{"formula": "Cs2NaN3H6", "sg": "P42/m", "xc": "DFT (r2SCAN)", "enthalpy of formation [eV per atom]": -0.4}
{"formula": "Al3Hf2Ge3", "sg": "P-4m2", "xc": "DFT (r2SCAN)", "enthalpy of formation [eV per atom]": -0.3}
{"formula": "PdPtZn", "sg": "Pm", "xc": "DFT (r2SCAN)", "mean atomic volume [Å^3/atom]": 14}
{"formula": "Bi4Au2Pd", "sg": "R-3m", "xc": "r2SCAN+rVV10", "free-carrier plasma energy without interband screening [eV]": 6.17, "minimum unscreened plasma energy over polarizations [eV]": 5.92, "lowest-energy plasmon [eV]": 11.00, "negative of the ratio of the real to the imaginary part of the permittivity at 633 nm": 0.69, "total solar absorptance of an opaque surface [%]": 28, "T_lum (film thickness 10 nm) [%]": 22}
{"formula": "Sn3S", "sg": "Pmm2", "xc": "r2SCAN+rVV10", "reflectance (λ = 450 nm) [%]": 59, "reflectance (λ = 550 nm) [%]": 56, "reflectance (λ = 633 nm) [%]": 59, "reflectance (λ = 650 nm) [%]": 60}
{"formula": "Cu2CeNaCl8", "sg": "P-1", "xc": "r2SCAN+U", "effective valence band density of states (300 K) [cm⁻³]": 3e+20, "splitting between the top valence band and the next same-spin band [eV]": 0.18, "separation of the valence-band edges of the two spin channels [eV]": 0.50}
{"formula": "RhFe3Zr4", "sg": "Pmmm", "xc": "DFT (r2SCAN)", "magnetization M [Bohr magnetons per atom]": 0.3}
{"formula": "V2TaTe6", "sg": "C2/m", "xc": "r2SCAN+rVV10", "average volume of tantalum atoms by Bader partitioning [Å³]": 15.6, "average volume of vanadium atoms by Bader partitioning [Å³]": 11.5, "average volume of tellurium atoms by Bader partitioning [Å³]": 33.0}
{"formula": "C2H5BrN6PbS", "sg": "P21/c", "xc": "r2SCAN+rVV10", "enthalpy of formation [eV per atom]": -0.1}
{"formula": "SnPdNiLaAs", "sg": "P4/nmm", "case": "Sn-119 Moessbauer spectrometry", "xc": "DFT (r2SCAN)", "isomeric shift of Sn referred to CaSnO3 or SnO2 [mm/s]": 1.75, "QS(Sn) [mm/s]": -0.05, "electric field gradient V_zz at Sn [×10²¹ V/m²]": 0.64, "EFG asymmetry parameter η at the Sn site": 0.00}
{"formula": "Sn2SiS4", "sg": "P21/c", "xc": "r2SCAN+rVV10 shifted to the HSE06 gap", "index of refraction for b-polarized light (589 nm)": 2.83, "RI at 589 nm (close to the ab-plane normal)": 2.91, "principal refractive index at 589 nm (5° from a)": 3.04}
{"formula": "MnZnRb2F6", "sg": "Fm-3m", "xc": "r2SCAN+U", "largest on-site spin moment (sphere-integrated) [μB]": 4.27}